{"formula": "alpha-Li3N (10-10)", "case": "slab thickness = 12.5 Å", "xc": "PBE+D3", "electron affinity (EA) [eV]": 1.86}
{"formula": "PtHfS2Te2", "sg": "Pm, no. 6", "case": "2D sheet, 2 monolayers", "xc": "rev-vdW-DF2", "mean density of states in a window of roughly ±0.2 eV centred on EF [states/eV per atom]": 0.257}
{"formula": "TaMo2TiS8", "sg": "Pmm2, no. 25", "case": "neutral Mo monovacancy (site 2 of 2), pure-element reservoirs, 24-atom supercell", "xc": "DFT-LDA", "remark": "doubtful: it includes the strain energy of another functional's geometry", "energy of formation [eV]": 5.67}
{"formula": "CuNiCo (010)", "sg": "Imm2, no. 44", "case": "slab thickness = 3.5 Å", "xc": "DFT (PBE)", "remark": "doubtful: it includes the strain energy of another functional's geometry", "E_surf [J/m^2]": 2.40}
{"formula": "glaserite-type NaK3Se2O8", "case": "vanadium substitutional on Se, site fraction 1/6", "xc": "r2SCAN meta-GGA", "ΔE_sub [eV]": -3.90}
{"formula": "Pt2Sn2S3Se5", "sg": "Pm, no. 6", "xc": "r2SCAN+rVV10", "remark": "doubtful", "electron effective mass m* [m_0]": 0.78}
{"formula": "GaAs", "case": "(110)-oriented film, ~10 Å thick, outermost As replaced by Sb", "xc": "DFT-LDA", "valence band maximum below the vacuum level [eV]": 4.70}
{"formula": "Pd2SrPAs", "sg": "P4mm, no. 99", "case": "K substitutional on Sr, doped with 25% potassium", "xc": "DFT (PBEsol)", "mean density of states in a window of roughly ±0.4 eV centred on EF [states/eV per atom]": 0.415}
{"formula": "PdCo (001)", "sg": "Fd-3m, no. 227", "case": "slab thickness = 3.8 Å", "xc": "DFT (PBE)", "magnetization M [μ_B/atom]": 1.18}
{"formula": "NiPtSi2 (100)", "sg": "Pmn21, no. 31", "case": "slab thickness = 3.5 Å", "xc": "DFT-LDA", "mean distance to the closest neighbouring atom [angstrom]": 2.339, "film thickness (nucleus to nucleus) [angstrom]": 2.563, "minimum atomic pair distance r_min [angstrom]": 2.339}
{"formula": "NiBe", "sg": "Pm-3m, no. 221", "xc": "DFT-LDA", "remark": "doubtful: it includes the strain energy of another functional's geometry", "formation energy per atom [eV atom⁻¹]": -0.49}
{"formula": "SnSi2Ge3 (010)", "sg": "Imm2, no. 44", "case": "H-terminated 12.1 Å slab", "xc": "HSE06@PBE", "valence band maximum below the vacuum level [eV]": 4.47}
{"formula": "Ge4SnSiN8", "sg": "I-4", "xc": "DFT (PBEsol)", "remark": "doubtful: it includes the strain energy of another functional's geometry", "formation energy per atom [eV atom⁻¹]": -0.25}
{"formula": "CsRb3Ga4S8", "sg": "C2", "xc": "PBE+D3", "formation energy per atom [eV atom⁻¹]": -1.25}
{"formula": "CuCo (100)", "sg": "C2/m, no. 12", "case": "slab thickness = 4.1 Å", "xc": "DFT (PBE)", "magnetization M [μ_B/atom]": 0.90}
{"formula": "zinc blende ZnO (110)", "case": "slab thickness = 4.9 Å", "xc": "DFT (PBE)", "valence band maximum below the vacuum level [eV]": 5.86, "observed": "ZnO (P63mc): ionisation energy 7.82 eV (photothreshold)"}